Simulation summary

When CH3CeO7S in P41 is calculated with r2SCAN+U, the magnetic polarization J is 0.081 T.
When CsRbFeF6 in I-4m2, #119 is calculated with r2SCAN+U, the magnetic polarization J is 0.28 T.
When Mn3CoRu2As3 in Amm2 is calculated with DFT (r2SCAN), the magnetic polarization J is 1.05 T and the spin polarization at EF is -41 %.
When CeIr5 in P6/mmm, #191 is calculated with DFT (r2SCAN), the magnetic polarization J is 0.026 T and the spin polarization at EF is 7 %.
We ran r2SCAN+U+rVV10 on RbSn2VF8 in P-1, #2 and found that its magnetic polarization J is 0.12 T.
When Y2Fe2Co15 in R-3m, #166 is calculated with DFT (r2SCAN), the magnetic polarization J is 1.47 T and the spin polarization at EF is -54 %.
We ran DFT (r2SCAN) on Ni2Pt3Au in P4/mmm and found that its magnetic polarization J is 0.40 T and its spin polarization at EF is -60 %.
We ran DFT (r2SCAN) on Ba2NpVS6 in C2/m and found that its magnetic polarization J is 0.19 T and its spin polarization at EF is 100 %.
We ran DFT (r2SCAN) on Ni3Ir2Zn2 in C2/m, #12 and found that its magnetic polarization J is 0.31 T and its spin polarization at EF is -17 %.
We ran r2SCAN+U on Cr2PaSbO8 in I-4m2, #119 and found that its magnetic polarization J is 0.29 T.
When CsRb2MoCl8 in P2/m, #10 is calculated with r2SCAN+U+rVV10, the magnetic polarization J is 0.067 T and the spin polarization at EF is -2 %.
We ran DFT (r2SCAN) on Pt2NiIn in P4/mmm, #123 and found that its magnetic polarization J is 0.16 T and its spin polarization at EF is -54 %.